DFT results

Q: What does DFT-r2SCAN give for the (112) surface of CuFe2InSe4 (I-42m)?
A: The surface energy γ is 0.38 J/m2.

Task: estimate the DFT-HSE06 result for hexagonal ordered Ge0.5Si0.5 (P63mc).
Answer: calculated Eg^dir 1.32 eV